a free-standing (111) film of 5 cation layers cut from cubic (Fm-3m) HfO2, at -3% biaxial strain, bare, held to its symmetry / r2SCAN+rVV10 (remark: not checked against measurements; keeps its phase only while its symmetry is held) / avg. bond length (cation layer no. 1 from the surface, top/bottom avg.) 2.160 Å / avg. bond length (cation layer no. 2 from the surface, top/bottom avg.) 2.161 Å / avg. bond length (cation layer no. 3 from the surface, top/bottom avg.) 2.164 Å
vacuum-separated Hf0.5Zr0.5O2 (001) slab containing 4 cation planes and constructed from the tetragonal structure (space group P42/nmc), 3.6 x 3.6 x 5.2 Å reference cell for hkl, interleaved Hf and Zr planes, uncovered surfaces / r2SCAN+rVV10 (remark: not checked against measurements; it may have no barrier to the lower form; only metastable) / avg. bond length (cation layer no. 1 from the surface, top/bottom avg.) 2.046 Å / avg. bond length (cation layer no. 2 from the surface, top/bottom avg.) 2.097 Å
a free-standing (011) film of 8 cation layers cut from polar orthorhombic (Pca21) ZrO2, polar axis c, with 1 × (O replaced by N on the positive face and H⁺ added on the negative face) per 38 Å² cell / r2SCAN+rVV10 (remark: not checked against measurements) / layer-averaged bond length for cation layer 1 (layer 1 at the positive polar face) 2.091 Å / layer-averaged bond length for cation layer 2 (layer 1 at the positive polar face) 2.164 Å / layer-averaged bond length for cation layer 3 (layer 1 at the positive polar face) 2.155 Å / layer-averaged bond length for cation layer 4 (layer 1 at the positive polar face) 2.146 Å / layer-averaged bond length for cation layer 5 (layer 1 at the positive polar face) 2.147 Å / layer-averaged bond length for cation layer 6 (layer 1 at the positive polar face) 2.145 Å